Simulation summary

- Ta2Ru (P4/mmm): HSE06 (remark: doubtful: it includes the strain energy of another functional's geometry) formation energy -0.41 eV/atom
- rhombohedral KRhF6 (R-3m): r2SCAN formation energy -2.07 eV/atom
- Cr2PdTe6 (P-31m), sheet, 1 layer: HSE06 (remark: doubtful: it includes the strain energy of another functional's geometry) formation energy -0.36 eV/atom
- triclinic Zr2S3OI4 (P1): r2SCAN+D3(BJ) formation energy -1.42 eV/atom
- rhombohedral As3Se4 (R-3m): vdW-DF3-opt1 formation energy -0.05 eV/atom
- tetragonal AgAuLiPO4 (I-4): r2SCAN formation energy -1.53 eV/atom
- cubic CsKLiAlH6 (F-43m): RPA@r2SCAN (remark: doubtful: it includes the strain energy of another functional's geometry) formation energy -0.32 eV/atom
- monoclinic NiAuSn4 (P21/c): SevenNet-l3i5 (machine-learned potential) formation energy -0.15 eV/atom